Formula & Space group & Method & Volume [Å³ per atom] \\
\hline
tetragonal ordered NaZnSb0.5As0.5 & No. 115 & hybrid DFT (HSE06) & 22.8 \\
orthorhombic Ga5 Ni2 Sr1 & No. 71 & PET-OMat-S (machine-learned potential) & 17.7 \\